Q: What does DFT-HSE06 give for a near-interface O vacancy with H incorporated in an amorphous Al$_2$O$_3$/bixbyite In$_2$O$_3$(001) stack (1.2 Å deep in a-Al$_2$O$_3$, measured from interface 1) (remark: one site in one model; a lower structure may be missing; the passivant doesn't stay bonded at the defect; binding against interstitial H probably comes from the glass's unlike sites, not an attraction; includes a wider rearrangement of the stack; its depth differs with its charge; not checked against measurements)?
A: The binding energy (positive if bound) relative to interstitial H 4.9 Å into the amorphous Al2O3 (Fermi level at mid-gap of bixbyite In2O3) is 0.59 eV.